{"formula": "Ga2 Ge1 Se1", "sg": "No. 122", "xc": "r2SCAN shifted to the HSE06 gap", "ordinary index no at 589 nm (E ⊥ c)": 4.03, "refractive index for 589 nm light polarised parallel to the c-axis": 4.34}
{"formula": "F4 H1 Na2", "sg": "No. 10", "xc": "r2SCAN shifted to the HSE06 gap", "refractive index at 589 nm at 48° to the c axis": 1.27, "refractive index n along [010] at λ = 589 nm": 1.27, "refractive index at 589 nm for light polarized at 27° to a": 1.61}
{"formula": "Ag1 Na2 Pa1 Se4", "sg": "No. 10", "xc": "r2SCAN+rVV10 shifted to the HSE06 gap", "refractive index n along [010] at λ = 589 nm": 2.37, "refractive index approximately perpendicular to (001) at a wavelength of 589 nm": 2.66, "refractive index at 589 nm for light polarized at 6° to a": 3.79}
{"formula": "Cr1 Ge1 Rb1 S3", "sg": "No. 11", "xc": "r2SCAN shifted to the HSE06 gap", "refractive index at 589 nm at 14° to the c axis": 2.56, "refractive index at 589 nm for light polarized at 37° to a": 3.24, "refractive index n along [010] at λ = 589 nm": 3.37}
{"formula": "BaCaLaBiO6", "sg": "P-1", "xc": "r2SCAN shifted to the HSE06 gap", "index of refraction at 50° to the b-axis for a wavelength of 589 nm": 2.06, "refractive index at 589 nm at 24° to the c axis": 2.07, "refractive index at 589 nm for light polarized at 44° to a": 2.11}
{"formula": "BaAgScS3", "sg": "Pnma", "xc": "r2SCAN shifted to the HSE06 gap", "refractive index for 589 nm light polarised parallel to the a-axis": 2.62, "refractive index n along [010] at λ = 589 nm": 2.76, "refractive index for 589 nm light polarised parallel to the c-axis": 2.76}
{"formula": "C18H8N4O2", "sg": "No. 12", "xc": "r2SCAN+rVV10 shifted to the HSE06 gap", "refractive index at 589 nm at 29° to the c axis": 1.56, "refractive index at 589 nm for light polarized at 32° to a": 2.15, "refractive index n along [010] at λ = 589 nm": 2.64}
{"formula": "Cd1 O8 P2 Zn2", "sg": "No. 2", "xc": "r2SCAN shifted to the HSE06 gap", "refractive index at 589 nm at 28° to the c axis": 1.71, "index of refraction at 16° to the b-axis for a wavelength of 589 nm": 1.74, "refractive index at 589 nm for light polarized at 30° to a": 1.75}
{"formula": "As1 Sb1 Sr2 Zn1", "sg": "No. 36", "xc": "r2SCAN+rVV10 shifted to the HSE06 gap", "refractive index for 589 nm light polarised parallel to the a-axis": 3.74, "refractive index n along [010] at λ = 589 nm": 3.52, "refractive index for 589 nm light polarised parallel to the c-axis": 3.77}
{"formula": "H2 K1 O4 Sb2 Te2", "sg": "No. 148", "xc": "r2SCAN shifted to the HSE06 gap", "ordinary index no at 589 nm (E ⊥ c)": 3.05, "refractive index for 589 nm light polarised parallel to the c-axis": 2.93}
{"formula": "Li2 Np1 O6 Pm1", "sg": "No. 148", "xc": "r2SCAN shifted to the HSE06 gap", "ordinary index no at 589 nm (E ⊥ c)": 2.15, "refractive index for 589 nm light polarised parallel to the c-axis": 2.13}
{"formula": "C14H16N8O4Pt", "sg": "P-1", "xc": "r2SCAN+rVV10 shifted to the HSE06 gap", "index of refraction at 53° to the b-axis for a wavelength of 589 nm": 1.78, "index of refraction at 37° to the b-axis for a wavelength of 589 nm": 1.84, "refractive index at 589 nm at 8° to the c axis": 2.08}
{"formula": "C14H12O2", "sg": "No. 2", "xc": "r2SCAN+rVV10 shifted to the HSE06 gap", "refractive index at 589 nm at 57° to the c axis": 1.58, "refractive index at 589 nm at 43° to the c axis": 1.83, "refractive index at 589 nm for light polarized at 27° to a": 1.98}
{"formula": "Mg4 O9 W2", "sg": "No. 15", "xc": "r2SCAN+U shifted to the HSE06 gap", "refractive index at 589 nm at 32° to the c axis": 2.07, "refractive index at 589 nm for light polarized at 33° to a": 2.17, "refractive index n along [010] at λ = 589 nm": 2.20}
{"formula": "Cl1 Eu2 F3", "sg": "No. 115", "xc": "r2SCAN shifted to the HSE06 gap", "ordinary index no at 589 nm (E ⊥ c)": 1.74, "refractive index for 589 nm light polarised parallel to the c-axis": 1.76}
{"formula": "Ca2 S4 Si1", "sg": "No. 4", "xc": "r2SCAN shifted to the HSE06 gap", "refractive index n along [010] at λ = 589 nm": 2.23, "refractive index for 589 nm light polarised parallel to the c-axis": 2.26, "n(589 nm) for E ⊥ bc": 2.27}
{"formula": "C10H16CoO10", "sg": "No. 2", "xc": "r2SCAN+U+rVV10 shifted to the HSE06 gap", "refractive index at 589 nm for light polarized at 49° to a": 1.51, "refractive index at 589 nm at 37° to the c axis": 1.78, "refractive index at 589 nm for light polarized at 42° to a": 1.81}
{"formula": "Cs2CdPdCl6", "sg": "I4/mmm", "xc": "r2SCAN+rVV10 shifted to the HSE06 gap", "ordinary index no at 589 nm (E ⊥ c)": 2.29, "refractive index for 589 nm light polarised parallel to the c-axis": 2.60}
{"formula": "ordered Na2.5Li0.5CoCO7P", "sg": "No. 1", "xc": "r2SCAN+U shifted to the HSE06 gap", "n(589 nm, E nearly ⊥ ac)": 1.57, "refractive index at 589 nm for light polarized at 5° to a": 1.62, "refractive index at 589 nm at 4° to the c axis": 1.65}
{"formula": "TlEuBr3", "sg": "Cmcm", "xc": "r2SCAN+rVV10 shifted to the HSE06 gap", "refractive index for 589 nm light polarised parallel to the a-axis": 2.02, "refractive index n along [010] at λ = 589 nm": 1.96, "refractive index for 589 nm light polarised parallel to the c-axis": 1.96}
{"formula": "Ca2 Ce1 Cl8", "sg": "No. 12", "xc": "r2SCAN+rVV10 shifted to the HSE06 gap", "refractive index n along [010] at λ = 589 nm": 1.90, "refractive index at 589 nm at 32° to the c axis": 1.98, "refractive index at 589 nm for light polarized at 14° to a": 2.04}
{"formula": "C4H10Hg2O6P2", "sg": "No. 14", "xc": "r2SCAN+rVV10 shifted to the HSE06 gap", "refractive index at 589 nm at 36° to the c axis": 1.75, "refractive index at 589 nm for light polarized at 42° to a": 1.81, "refractive index n along [010] at λ = 589 nm": 1.92}
{"formula": "Ba3 In1 La1 O12 W2", "sg": "No. 160", "xc": "r2SCAN shifted to the HSE06 gap", "ordinary index no at 589 nm (E ⊥ c)": 2.22, "refractive index for 589 nm light polarised parallel to the c-axis": 2.18}
{"formula": "Cu1 S1 Te1 Y1", "sg": "No. 166", "xc": "r2SCAN shifted to the HSE06 gap", "ordinary index no at 589 nm (E ⊥ c)": 3.38, "refractive index for 589 nm light polarised parallel to the c-axis": 3.28}